Simulation summary

Q: What does DFT-r2SCAN give for tetragonal ScPt<sub>2</sub>Zn (P4/mmm)?
A: The formation energy per atom is -1.04 eV per atom.

Q: What does r²SCAN+D3(BJ) give for trigonal Au<sub>3</sub>CuIn<sub>2</sub>Sn<sub>6</sub> (P-3m1)?
A: The formation energy per atom is -0.03 eV per atom.

Task: estimate the SevenNet-0 (machine-learned potential) result for YbPt5 (P6/mmm).
Answer: formation energy per atom -0.61 eV per atom

Task: estimate the DFT-r2SCAN result for orthorhombic Ti<sub>2</sub>TaRu<sub>3</sub> (Cmmm).
Answer: formation energy per atom -0.70 eV per atom

Task: estimate the PET-OMAD-S (machine-learned potential) result for tetragonal Ca<sub>4</sub>Sb<sub>2</sub>N (I4/mmm).
Answer: formation energy per atom -1.05 eV per atom

Q: What does LAK give for CaGe2O5 (Pbam) (remark: doubtful: it includes the strain energy of another functional's geometry)?
A: The formation energy per atom is -2.33 eV per atom.

Q: What does DFT-r2SCAN give for tetragonal Ag<sub>8</sub>Sb (I4/mmm)?
A: The formation energy per atom is 0.03 eV per atom.

Q: What does rev-vdW-DF2 give for tetragonal MoIr<sub>2</sub>Al (P4/mmm) (remark: doubtful: it includes the strain energy of another functional's geometry)?
A: The formation energy per atom is -0.58 eV per atom.

Q: What does DFT-r2SCAN give for HfZr3Ti4As4 (Amm2)?
A: The formation energy per atom is -1.08 eV per atom.

Q: What does DFT-PBEsol give for rhombohedral V<sub>3</sub>Ru<sub>2</sub>Ga<sub>2</sub> (R-3m)?
A: The formation energy per atom is -0.35 eV per atom.

Task: estimate the DFT-PBEsol result for Hf3Rh2PdGaAl2 (Amm2).
Answer: formation energy per atom -0.83 eV per atom

Task: estimate the DFT-HSE06 result for triclinic Fe<sub>9</sub>Al<sub>7</sub>In<sub>5</sub> (P1) (remark: doubtful: it includes the strain energy of another functional's geometry).
Answer: formation energy per atom 0.02 eV per atom

Task: estimate the MS-PBEl result for tetragonal YCo<sub>4</sub>Sn<sub>6</sub> (I-42m) (remark: doubtful: it includes the strain energy of another functional's geometry).
Answer: formation energy per atom -0.28 eV per atom

Q: What does DFT-HSE06 give for KHfBr3 (P63/mmc) (remark: doubtful: it includes the strain energy of another functional's geometry)?
A: The formation energy per atom is -1.36 eV per atom.

Q: What does PET-OMAD-S (machine-learned potential) give for BeCd3SeTe3 (Cm)?
A: The formation energy per atom is -0.38 eV per atom.

Task: estimate the LAK result for cubic Ti<sub>8</sub>V<sub>3</sub>CrIr<sub>4</sub> (Pm-3m) (remark: doubtful).
Answer: formation energy per atom -0.71 eV per atom